DFT results

With r2SCAN+rVV10, we obtain for free-standing 2H-WSe2 monolayer with P replacing one Se atom and a neighbouring Se atom missing from the same plane a stable charge state at midgap Fermi level of -1 e.

With transition-state theory on r2SCAN+rVV10, we obtain for one Ne atom in OSG (SiCOH) with two methyl groups per three Si atoms (modeled as Si27C18O45H54) (at one cell's bottleneck, centred 1.65 Å from the nearest atom of the undisturbed glass, closest contact Ne to H 2.28 Å) (remark: not checked against measurements; the glass is a bond-switching model; the top is approximate, as no saddle converged; uncertain by an order of magnitude or more; a real film may be far more permeable) a log₁₀ gas permeability in mol·m/(m²·s·Pa), that cell, dilute limit, 25 °C of -13.6, a log₁₀ gas permeability in mol·m/(m²·s·Pa), that cell, dilute limit, 200 °C of -13.4 and a log₁₀ gas permeability in mol·m/(m²·s·Pa), that cell, dilute limit, 400 °C of -13.2.

With r2SCAN+rVV10, we obtain for wurtzite-type AlN with calcium substituted on 8.33% and titanium on 8.33% of the cation sites ((0001) film at -1% biaxial strain, one quasi-random Al40Ca4Ti4N48 cell) an average Z*_Born(Al) for directions perpendicular to c of 2.58 e, a mean Z*zz of Al (z ∥ c) of 2.72 e, an average Z*_Born(Ca) for directions perpendicular to c of 2.19 e, a mean Z*zz of Ca (z ∥ c) of 2.38 e, an average Z*_Born(Ti) for directions perpendicular to c of 3.47 e and a mean Z*zz of Ti (z ∥ c) of 3.87 e.

Calculations on the binding of the HO2⁻ anion to [Bi(H2O2)(OH)(H2O)4]²⁺ yielding [Bi(HO2)2(H2O)4]⁺ + H2O in water (ligand, in any protonation state: peroxide) with ωB97M-V/SMD//B3LYP-D4 with 12 explicit outer waters (remark: this method missed its lab check; the method's mean absolute error on like measurements is 1.8 log units) yield a binding constant expressed as log10 K at 25 °C of 6.9 and a ΔrG° at 25 °C of -39.6 kJ mol⁻¹.

With RPBE//rev-vdW-DF2, we obtain for CH3_ads → CH2_ads + H_ads on aluminum-terminated RuAl(100) (remark: not checked against measurements) a ΔE_rxn (species adsorbed separately) of 0.83 eV.

With a collision-limit estimate on r2SCAN-D4//PBE0-D3(BJ), we obtain for the gas-phase reaction BMe2(NEt2) → BMe2 + NEt2 (remark: not checked against measurements) an upper-bound log10 k(p→∞) at 200 °C, with k in s⁻¹ of -31.7, an upper-bound log10 k(p→∞) at 300 °C, with k in s⁻¹ of -22.6 and an upper-bound log10 k(p→∞) at 400 °C, with k in s⁻¹ of -16.2.

With ωB97M-V/C-PCM//B3LYP-D4, we obtain for the aqueous cleavage of the Si-H bond of Si(SiH3)3-H (a cluster model of silicon) by OH⁻ (3 further explicit waters, etchant at 1 mol/L, associative path) (remark: this method missed its lab check) a relative Gibbs energy of the pre-reactive complex (25 °C, separated reactants as zero) of 41.8 kJ mol⁻¹, a relative Gibbs energy of TS1 (Si-O formation, 25 °C, separated reactants taken as zero) of 44.5 kJ mol⁻¹, a ΔG(INT) vs. separated reactants (adduct, 25 °C) of 28.3 kJ mol⁻¹, a Gibbs free energy ΔG at 25 °C of the second transition state, in which the Si–H bond breaks and hydrogen is transferred, referenced to infinitely separated reactants of 76.8 kJ mol⁻¹ and a ΔG(separated reactants → product complex) at 25 °C of -53.6 kJ mol⁻¹.

With PBEsol, we obtain for m-HfO2 (P21/c) with 25 cat.% Zr filling consecutive cation layers one by one along the polar phase's a axis (stress-free, Hf24Zr8O64 cell) a ⟨ε^S⟩, static relative permittivity of 18.8, an ε_min^S (static, smallest principal value) of 15.4, an intermediate principal component of the static permittivity tensor (clamped) of 19.5 and a largest eigenvalue of the static dielectric tensor at fixed strain of 21.6.